GGA-PBEsol run on CoLiNa2H6 [Fm-3m] finished: compression modulus = 44 GPa
GGA-PBEsol run on GaNi6Mn [P4/mmm], -0.8% uniaxial strain parallel to [001] finished: cell volume per atom = 10.8 Å^3/atom